Simulation summary

formula & symmetry & case & method & remark & result \\
\hline
B2 TiRu & - & - & GGA-PBEsol & - & D(E) averaged from about 0.2 eV below to about 0.2 eV above EF 0.263 states/eV per atom; mean Fermi speed 6.899 10⁵ m/s; Hill shear modulus 117.4 GPa; Young's modulus E in the Hill approximation 302.0 GPa; c11 452.8 GPa; c12 126.6 GPa \\
CuCo5 & Cmmm & +2.25% biaxial strain in the (100) plane, other dimensions held & HSE03 & doubtful: the cells may be in different spin or electronic states, so their differences needn't come from the stated change & D(E) averaged from about 0.2 eV below to about 0.2 eV above EF 0.366 states/eV per atom; near-EF spin polarization -44.12 %; maximum site-projected spin moment 2.123 μB \\
orthorhombic OsB2 & Pmmn & - & optPBE-vdW & - & D(E) averaged from about 0.2 eV below to about 0.2 eV above EF 0.210 states/eV per atom \\
TaPt6Sn & P4/mmm & -4.5% biaxial strain in the (001) plane, other dimensions held & r²SCAN & - & D(E) averaged from about 0.2 eV below to about 0.2 eV above EF 0.513 states/eV per atom; total energy per atom referenced to zero strain 128.1 meV/atom; mean in-plane stress σ∥ (positive = tensile) -32.16 GPa \\